DFT results

LDA (VWN) predicts that Zn$_{3}$Ge (space group Pm-3m, No. 221) (remark: doubtful) has an average Fermi velocity of 12.47 10⁵ m/s.

LDA predicts that Zr$_{2}$AuCu (space group P4/mmm, No. 123) has an average Fermi velocity of 2.539 10⁵ m/s.

r²SCAN gives CaSn2Bi (space group P4/mmm) (remark: doubtful) an average Fermi velocity of 7.396 10⁵ m/s.

r²SCAN+SOC predicts that VTaNbIr (space group F-43m, No. 216) (remark: doubtful) has an average Fermi velocity of 2.157 10⁵ m/s.